Calculated properties

When HfSnO4 (Cmmm, no. 65) (uniaxial strain ε = -2.4% along [100]) is calculated with GGA-PBEsol, the cell volume per atom is 12 Å³ per atom.